When Ga$_2$Li$_2$SiGe$_3$O$_{12}$ (space group P1, #1) is calculated with RPBE, the theoretical smallest direct gap is 3.305 eV.